1. Sr3(SeO3)2Cl2 in C2: TASK theoretical excess of the least direct gap over the band gap in TASK 0.00 eV
2. BeCrO4 in I-4: TASK theoretical excess of the least direct gap over the band gap in TASK 0.00 eV
3. zinc phosphorus trisulfide in C2/m: TASK theoretical excess of the least direct gap over the band gap in TASK 0.10 eV
4. magnesium thiocyanate in P2_1/c: TASK theoretical excess of the least direct gap over the band gap in TASK 0.34 eV
5. TlP2ON3 in Ima2: TASK theoretical excess of the least direct gap over the band gap in TASK 0.05 eV
6. AgGaGeS4 in I-4: TASK theoretical excess of the least direct gap over the band gap in TASK 0.15 eV
7. Ag2ZnCl4 in Pmn2_1: TASK theoretical excess of the least direct gap over the band gap in TASK 0.00 eV
8. Li4Sr3Ge2N6 in C2/m: TASK theoretical excess of the least direct gap over the band gap in TASK 0.11 eV
9. Li3InP2 in I-42d: TASK theoretical excess of the least direct gap over the band gap in TASK 0.00 eV
10. Li2ZnBr4 in Pmn21: TASK theoretical excess of the least direct gap over the band gap in TASK 0.00 eV
11. aluminium phosphate in P2_1: TASK theoretical excess of the least direct gap over the band gap in TASK 0.00 eV
12. LiCaGaF6 in P-31c: TASK theoretical excess of the least direct gap over the band gap in TASK 0.05 eV
13. Pb2Bi2HgTe5 in R-3m: TASK theoretical excess of the least direct gap over the band gap in TASK 0.00 eV
14. Li2ZnCl4 in I-42m: TASK theoretical excess of the least direct gap over the band gap in TASK 0.00 eV
15. Li4CrO5 in C2/c: TASK theoretical excess of the least direct gap over the band gap in TASK 0.05 eV
16. GaF2 in Cmc2_1: TASK theoretical excess of the least direct gap over the band gap in TASK 0.29 eV